The band of the Si-H stretch of SiH bonded to three C (mixed with the Si-H stretch of SiH3 bonded to C; the lower in wavenumber of 2 such; 2 modes per cell) at the reacting site after the step SiH4(g) → SiH3* + H* (at two bonded surface atoms (bare Si and bare C)) on 4H-SiC(112̄0) slab with H atoms on the remaining surface sites (1.1 nm² cell) was studied in GGA-PBEsol (remark: the product may have lower forms), where its intensity-weighted centroid of the harmonic frequencies equals 2086 cm^-1.

The band of the bend of OH bonded to Si (one mode per cell) at the reacting site after the step O-H* + SiMe3Cl → O-SiMe2Cl* + CH4 on amorphous SiO₂ surface with 4.1 OH groups per nm² (1.5 nm² cell) was studied in r2SCAN+rVV10 (remark: such values missed their lab check in r2SCAN+rVV10; one small patch, and a learned potential made the glass; the product may have lower forms), where its harmonic wavenumber equals 996 cm^-1 and its harmonic frequency of the deuterated isotopologue (D replacing H) equals 780 cm^-1.

An interstitial B atom in zinc-blende Si₀.₅Ge₀.₅ (an ordered alloy, charge -1, Cs symmetry, local vibrational mode: the 2nd highest of 5 found about its light atoms) was studied in RPBE at r2SCAN's lattice (remark: the defect has a further local mode, which wasn't calculated; may depend on the cell's size and k-points), where its harmonic wavenumber equals 662 cm^-1.

The band of the torsion of OH bonded to Hf (mixed with the bend of OH bonded to two Hf; the higher in wavenumber of 2 such; one mode per cell) on amorphous HfO₂ surface with 6.7 OH groups per nm² (1.2 nm² cell) was studied in r2SCAN+rVV10 (remark: such values missed their lab check in r2SCAN+rVV10; one small patch, and a learned potential made the glass), where its harmonic wavenumber equals 675 cm^-1.

The In-N pair (In_Si–N_Si) in diamond cubic Si (charge 0, C3v symmetry, local vibrational mode: the only one, 2-fold degenerate) was studied in RPBE at r2SCAN's lattice, where its harmonic vibrational frequency (64-site supercell, single k-point) equals 547 cm^-1.

Within r2SCAN+rVV10, the band of the antisymmetric Si-N stretch of NH bonded to two Si (mixed with the rock of NH2 bonded to Si; one mode per cell) at the reacting site after the step N-H* + Hf(NEtMe)4 → N-Hf(NEtMe)3* + HNEtMe on β-Si₃N₄(0001) functionalized with NH₂ at 6.0/nm² and NH at 6.0/nm² (1.5 nm² cell) (remark: such values missed their lab check in r2SCAN+rVV10; the product may have lower forms) is found to have a harmonic wavenumber of 930 cm^-1.

A vacancy of O next to interstitial H in Cu2O (Pn-3m) (charge +1, D2d but nearly Td symmetry, local vibrational mode: the 2nd highest of 2) was studied in RPBE at r2SCAN's lattice (remark: the H fills the vacancy), where its harmonic vibrational frequency (72-site supercell, single k-point) equals 1294 cm^-1.

Within HSE06-D3(BJ), the band of the O-H stretch of hydrogen-bonded OH bonded to two Al (mixed with the O-H stretch of weakly hydrogen-bonded OH bonded to two Al; the highest in wavenumber of 3 such; one mode per cell) at the reacting site after the step O-H* + SiMe3Cl → O-SiMe3* + HCl on hydroxylated alpha-Al₂O₃ (0001) carrying 15.3 × 10¹⁴ bridging OH/cm² (1.4 nm² cell) (remark: such values missed their lab check in r2SCAN+rVV10; the product may have lower forms) is found to have a harmonic wavenumber of 3904 cm^-1.

The band of the skeletal bend at La bonded to five F and three O (mixed with the antisymmetric La-O stretch of O bonded to three La; the higher in wavenumber of 2 such; one mode per cell) on fluorinated hexagonal La2O3(0001), with 15.0 F per nm² (1.2 nm² cell) was studied in r2SCAN+rVV10 (remark: such values missed their lab check in r2SCAN+rVV10; one of several forms of this termination), where its harmonic wavenumber equals 483 cm^-1.

The Ca-H pair (Ca_Zr–Hᵢ) in monoclinic ZrO₂ (P2₁/c) (charge -1, C1 symmetry, local vibrational mode: the 2nd highest of 2, a bend or wag of H across its bond to O) was studied in RPBE at r2SCAN's lattice, where its harmonic wavenumber equals 1209 cm^-1.

An O self-interstitial in InGaZnO₄ (P2/m) (Ga and Zn ordered in rows, charge 0, C1 but nearly Cs symmetry, local vibrational mode: the only one, mainly a stretch of O-O) was studied in HSE06 at r2SCAN's lattice (remark: its lab check passed, but had no case like this), where its harmonic wavenumber equals 1081 cm^-1.

The P-H pair (P_Ge–Hᵢ) in Ge-I (at the measured lattice, charge 0, C3v symmetry, local vibrational mode: the 2nd highest of 4, a bend or wag of H across its bond to Ge, 2-fold degenerate) was studied in HSE (remark: the structure may be metastable in r2SCAN), where its harmonic vibrational frequency (64-site supercell, single k-point) equals 788 cm^-1.